crystal & case & theory & electron affinity χ [eV] \\
\hline
In6SSe5 & two-dimensional crystal & DFT-PBEsol & 4.4 \\
ordered W0.5Mo0.5S2 & two-dimensional crystal, uniaxial strain εyy = +3%, y in-plane and ⊥ shortest lattice vector & DFT-PBE & 4.2 \\